Compound & System & Functional & Remark & Result \\
\hline
H-covered Ge(111) with one adatom bound to each topmost Ge & etch step (*Ge)SiH2F + H2O(g) → *GeH + SiH2F(OH)(g) (H2O breaking the last Si-Ge back bond), 1.25 nm² slab model & r²SCAN+rVV10 & - & new Ge-H bond length in the product 1.54 Å \\
Si0.5Ge0.5(100)-(2×1), with one F on each dimer atom & etch step (*Si)2GeF2 + H(g) → (*Si)GeHF2 + *Si• (H• breaking the Ge-Si back bond, from the Ge side; once the site has reacted with 1 F2), at a site where one Ge atom starts bonded to F at 1.72, F at 1.77, Si at 2.39, Si at 2.40 Å, 1.22 nm² cell & r²SCAN+rVV10 & one random arrangement of the alloy & new Ge–H bond length in the product 1.52 Å \\